| Crystal | Symmetry | Theory | Result |
|---|---|---|---|
| Zr2Pt9Sn | P4/mmm | DFT (r2SCAN) | unscreened plasma energy of free electrons 1.73 eV; least unscreened plasma energy over polarisations 1.49 eV; lowest plasmon 13.12 eV; sunlight absorbed by an opaque piece 42 %; daylight through a 10 nm film 12 %; width of hyperbolic range 0.00 eV |
| Cu2Ga5La5 | C2/m, #12 | DFT (r2SCAN) | unscreened plasma energy of free electrons 2.58 eV; least unscreened plasma energy over polarisations 1.91 eV; lowest plasmon 12.58 eV; plasmonic quality −ε1/ε2 at 633 nm 0.18; sunlight absorbed by an opaque piece 41 %; daylight through a 10 nm film 29 % |
| AlGa2Ti | I4/mmm, #139 | DFT (r2SCAN) | unscreened plasma energy of free electrons 4.58 eV; least unscreened plasma energy over polarisations 4.43 eV; lowest plasmon 15.98 eV; sunlight absorbed by an opaque piece 48 %; daylight through a 10 nm film 18 %; width of hyperbolic range 0.00 eV |
| Au6InAl | C2/m | DFT (r2SCAN) | unscreened plasma energy of free electrons 7.44 eV; least unscreened plasma energy over polarisations 6.72 eV; plasmonic quality −ε1/ε2 at 633 nm 1.2; sunlight absorbed by an opaque piece 23 %; daylight through a 10 nm film 32 %; width of hyperbolic range 0.00 eV |
| V2RhIr5 | Amm2 | DFT (r2SCAN) | unscreened plasma energy of free electrons 4.76 eV; least unscreened plasma energy over polarisations 4.44 eV; sunlight absorbed by an opaque piece 34 %; daylight through a 10 nm film 6 %; width of hyperbolic range 0.00 eV; mean interband ε2 from 800 to 2500 nm 42 |
| HfNb2C3 | P-3m1 | DFT (r2SCAN) | unscreened plasma energy of free electrons 5.36 eV; least unscreened plasma energy over polarisations 4.82 eV; lowest plasmon 22.53 eV; plasmonic quality −ε1/ε2 at 633 nm 0.07; sunlight absorbed by an opaque piece 46 %; daylight through a 10 nm film 49 % |
| Au2BaZn | R-3m, #166 | DFT (r2SCAN) | unscreened plasma energy of free electrons 5.28 eV; least unscreened plasma energy over polarisations 3.08 eV; lowest plasmon 7.28 eV; plasmonic quality −ε1/ε2 at 633 nm 0.66; sunlight absorbed by an opaque piece 37 %; daylight through a 10 nm film 40 % |
| Ag4AuBa2Ga3 | P-4m2, #115 | DFT (r2SCAN) | unscreened plasma energy of free electrons 4.09 eV; least unscreened plasma energy over polarisations 3.10 eV; lowest plasmon 8.30 eV; plasmonic quality −ε1/ε2 at 633 nm 0.66; sunlight absorbed by an opaque piece 33 %; daylight through a 10 nm film 31 % |